Computed values

| Formula | System | Method | Remark | Result |
|---|---|---|---|---|
| an O vacancy holding two H in amorphous In-Ga-Zn oxide (In:Ga:Zn = 3:1:2) | mean over sites, Fermi level at the conduction band minimum, against ½O2 and ½H2 | DD-PBE0 | a learned potential made the glass; not checked against measurements | formation energy (charge +2) 2.76 eV; formation energy (charge 0) 3.86 eV |
| an interstitial N2 molecule in amorphous InGaZnO4 | at a site beside a void where it rests at charge 0 as an N2 molecule, with N bonded to no metal, and N bonded to Zn at 2.38 Å, Fermi level at the conduction band minimum, against N2 gas | DFT-r2SCAN | a learned potential made the glass; not checked against measurements; without dispersion; one site in one model | formation energy (charge 0) 1.09 eV |
| RhH adsorbed on Al/Rh-terminated RhAl(110) | - | optB88-vdW//rev-vdW-DF2 | the same calculation in rev-vdW-DF2 missed its lab check | formation energy (against Rh(s) and H2(g)) 0.48 eV |
| interstitial F in amorphous In-Ga oxide (In:Ga = 2:1) | at a site where it rests at charge -1 as a fluoride ion, with F bonded to Ga at 2.19 Å, In at 2.25 Å, In at 2.32 Å, Fermi level at the conduction band minimum, against ½F2 | HSE06 (relaxed in HSE06) | a learned potential made the glass; not checked against measurements; one site in one model | formation energy (charge -1) -2.73 eV |
| Rh(MeCp) adsorbed on Rh(211) | - | optB88-vdW//rev-vdW-DF2 | the same calculation in rev-vdW-DF2 missed its lab check | formation energy (against Rh(s), CH4(g) and H2(g)) 4.22 eV |
| atomic H adsorbed on Ru(0001) precovered with 1.3 dmbd per nm² | 1.59 nm² cell, dmbd: 2,3-dimethylbutadiene | rev-vdW-DF2 | this method missed its lab check on clean surfaces | formation energy (against H2(g)) -0.60 eV |
| an interstitial O2 molecule in amorphous In-Ga-Zn oxide (In:Ga:Zn = 1:2:1) | at a site beside a void where it rests at charge 0 as a triplet O2 molecule, with O bonded to no metal, and O bonded to no metal, Fermi level at the conduction band minimum, against O2 gas | HSE06 (relaxed in HSE06) | a learned potential made the glass; not checked against measurements, and a related check on crystals missed; without dispersion; one site in one model | formation energy (charge 0) 0.65 eV; formation energy (charge -1) -0.11 eV; formation energy (charge -2) -0.39 eV |
| substitutional nitrogen impurity (N_O) in amorphous Ga2O3 | for EF at the conduction band minimum and ½N2 and ½O2 reservoirs, at the oxygen site formerly bound to gallium at 1.83, 1.91 and 1.92 Å | DFT-r2SCAN | a learned potential made the glass; not checked against measurements, and a related check on crystals missed; a single hole may be bound too weakly; one site in one model | formation energy (charge 0) 4.39 eV |